Crystal & Symmetry & System & Theory & Result \\
\hline
orthorhombic Ir$_{2}$O$_{8}$RuW & No. 35 & +3% uniaxial strain along [100], other dimensions held & PET-MAD-S 1.6 (machine-learned potential) & energy relative to the unstrained cell 14.38 meV/atom; uniaxial stress, positive in tension 13.55 GPa \\
rhombohedral CS$_{14}$ & No. 166 & at 3 GPa & PBEsol+D3(BJ) & lowest optical phonon at the zone centre (negative if imaginary) 46.16 cm⁻¹ \\
trigonal AuPt$_{2}$Sr$_{6}$ & No. 162 & -2.4% biaxial strain in the (0001) plane & DFT (r2SCAN) & calculated band gap 0.00 eV \\
Sn5Pb4Si3 & P3m1 & at 2 GPa & optB88-vdW & density of states within about 0.4 eV of the Fermi level 0.214 states/eV per atom \\